In3Li (space group Pm-3m, no. 221) by DFT-r2SCAN (remark: doubtful: two programs disagree under PBEsol) -> bulk resistivity at room temperature 9 μΩ-cm
RhPtCu4 (space group P4/mmm, no. 123) by DFT (LDA) -> density of electronic states g(E) within roughly 0.2 eV on either side of the Fermi level 0.776 states/eV per atom
CdMgSTe (space group Pmm2), -2.25% biaxial strain in the (100) plane by revPBE0 -> calculated smallest valence-to-conduction band gap at the same k-point 2.477 eV
Nb5Mo3 (space group P4/mmm, no. 123) by r²SCAN+SOC -> cell volume per atom 17 Å³ per atom
HgYAuGa (space group F-43m, no. 216), on the lattice of MgYAuGa by PET-OMat-S (machine-learned potential) (remark: without LO-TO splitting) -> maximum zone-center phonon frequency (no LO-TO splitting) 149 1/cm
SnZrI5Cl (space group P1, no. 1) by DFT-PBEsol -> aggregate compressional wave velocity V_P 2.287 km/s, polycrystalline transverse sound velocity 1.325 km/s, Debye temperature from elastic wave velocities 130.8 K
Cd3In2GaP3Se3 (space group Cm, no. 8), +1.6% biaxial strain in the (010) plane by DD-r²SCANH -> calculated energy band gap 1.4 eV
MgSO4 (space group I-4, no. 82), -0.5% uniaxial strain along [001] by OFR2 -> total energy per atom referenced to zero strain 0.033 meV per atom, uniaxial stress (+ tensile, − compressive) -0.038 GPa
SrLaAg2Si2 (space group P-3m1, no. 164) by HISS+SOC -> cell volume per atom 24 Å³ per atom
akimotoite (MgSiO3) (space group R-3), +2.25% shear strain between [11-20] and [0001] by MACE-MPA-0 (machine-learned potential) -> lowest optical-branch frequency at the BZ center (negative for an imaginary mode) 263.2 1/cm
AlMoPt6 (space group P4/mmm, no. 123) by PET-OMAD-S (machine-learned potential) -> enthalpy of formation -0.5 eV atom⁻¹
Zr2Pd4HgAu (space group Cmmm, no. 65) by DFT-r2SCAN -> calculated energy band gap 0.0 eV
MoRuNi2 (space group I4/mmm, no. 139) by DFT-r2SCAN -> ρ_calc 10.50 g/cc, mean nearest-neighbor separation 2.565 Å, a 3.627 Å, c-axis lattice parameter 7.562 Å, average nearest-neighbor distance at the 12-coordinate Ru site 2.601 Å
Zn4Al (space group Cmmm) by r²SCAN+D4+SOC -> cell volume per atom 16 Å³ per atom
Cu2HgGeTeSSe2 (space group P1) by PET-OMAD-S (machine-learned potential) -> Hill shear modulus 21.39 GPa, modulus of elasticity (Hill average) 57.45 GPa, ν_VRH 0.343, aggregate compressional wave velocity V_P 3.722 km/s, polycrystalline transverse sound velocity 1.821 km/s, Debye temperature from elastic wave velocities 213.8 K
BeZnSn2As4 (space group I-42m, no. 121) by ωB97X -> cell volume per atom 24 Å³ per atom
Pt2PdGa (space group P4/mmm) by DFT-PBEsol -> density of electronic states g(E) within roughly 0.2 eV on either side of the Fermi level 0.506 states/eV per atom, mean Fermi speed 6.415 10⁵ m/s, Hill shear modulus 61.86 GPa, modulus of elasticity (Hill average) 169.9 GPa, elastic stiffness constant C11 326.7 GPa, elastic stiffness constant C12 140.9 GPa
Au2HgSiS2Se2 (space group C2) by DFT-HSE06 -> calculated smallest valence-to-conduction band gap at the same k-point 2.366 eV
Ti2ZnSn (space group I4/mmm, no. 139) by DFT-PBEsol -> bulk resistivity at room temperature 20 μΩ-cm
TiTaNb2 (space group Pmmm, no. 47), on the lattice of TiTaW2 by DFT-r2SCAN -> density of electronic states g(E) within roughly 0.2 eV on either side of the Fermi level 1.418 states/eV per atom, mean Fermi speed 4.473 10⁵ m/s, unscreened plasma energy averaged over polarisation directions 7.882 eV, direction-averaged resistivity scaling figure of merit (ρ_0λ) 4.453 10⁻¹⁶ Ω m²
PbMg2H6 (space group P4/mmm, no. 123) by PET-OMAD-S (machine-learned potential) -> enthalpy of formation 0.1 eV atom⁻¹
BaSrCuZn (space group R3m, no. 160) by DFT-r2SCAN (remark: doubtful) -> mean Fermi speed 3.814 10⁵ m/s
Lu2PdAg (space group P4/mmm, no. 123), +1% uniaxial strain along [110] by DFT-r2SCAN (remark: without LO-TO splitting) -> maximum zone-center phonon frequency (no LO-TO splitting) 127 1/cm
HfTiN2O (space group I4mm) by DFT (LDA) -> calculated energy band gap 0.9 eV